Computed values

compound & symmetry & case & theory & result \\
\hline
tetragonal AlFeCo$_{2}$ & P4/mmm & Ge replacing Al, with 25% germanium & PBE & lattice constant a 2.873 Å; lattice constant c 5.655 Å; mean distance from the doped site to its 8 nearest neighbours 2.484 Å; change in volume per atom 0.339 % \\
tetragonal RuWO$_{4}$ & P$\bar{4}$2$_{1}$m & - & PBEsol & lattice constant a 4.758 Å; lattice constant c 5.669 Å; density 9.028 g/cm³; mean distance to the nearest neighbour 1.932 Å; shortest distance between two atoms 1.890 Å \\
PdPtSTe & Pmm2 & Bi substituting for Pt, 12.5% Bi & PBEsol & lattice constant a 3.700 Å; lattice constant b 3.708 Å; lattice constant c 6.509 Å; mean distance from the doped site to its 4 nearest neighbours 2.789 Å; change in volume per atom 1.250 % \\
InBP2 & R3m & - & PBE & lattice constant a 3.683 Å; lattice constant c 18.93 Å \\
Hf4TiC2N3 & Cm & - & r2SCAN & lattice constant a 5.558 Å; lattice constant b 3.209 Å; lattice constant c 13.11 Å \\
ZrTiSi2 & Pmc21 & - & PBEsol & lattice constant a 3.702 Å; lattice constant b 5.137 Å; lattice constant c 6.737 Å; density 5.061 g/cm³; mean distance to the nearest neighbour 2.530 Å; shortest distance between two atoms 2.422 Å \\
orthorhombic NiIrSi$_{2}$ & Pmn2$_{1}$ & Pt replacing Ni, with 12.5% platinum & PBE & lattice constant a 3.477 Å; lattice constant b 5.299 Å; lattice constant c 5.952 Å; mean distance from the doped site to its 10 nearest neighbours 2.655 Å; change in volume per atom 1.266 % \\
NbWSi4 & C2/m & Hf substituting for Nb, under -3% of biaxial strain in the (001) plane ({101} on the underlying tetragonal axes), 16.7% Hf & PBEsol & lattice constant a 8.355 Å; lattice constant b 3.131 Å; lattice constant c 6.629 Å; mean distance from the doped site to its 10 nearest neighbours 2.665 Å; change in volume per atom 0.625 % \\
rutile VO$_{2}$ & P4$_{2}$/mnm & Bi replacing vanadium, 1-in-8 replacement & PBEsol & lattice constant a 4.597 Å; lattice constant c 2.921 Å; mean distance from the doped site to its 6 nearest neighbours 2.227 Å; change in volume per atom 7.059 % \\
tetragonal Al$_{2}$AsSb & P$\bar{4}$m2 & - & r2SCAN & lattice constant a 4.191 Å; lattice constant c 5.939 Å \\
cinnabar HgTe & - & Sb replacing Te, +2.25% biaxial strain in the (0001) plane, 1/12 doping & PBEsol & lattice constant a 4.613 Å; lattice constant c 9.895 Å; mean distance from the doped site to its 2 nearest neighbours 2.711 Å; change in volume per atom -0.854 % \\
NiAl2O4 & Fd-3m & Fe substituting for Ni, 1 in 4 & PBEsol & lattice constant a 8.084 Å; mean distance from the doped site to its 4 nearest neighbours 1.925 Å; change in volume per atom 0.554 % \\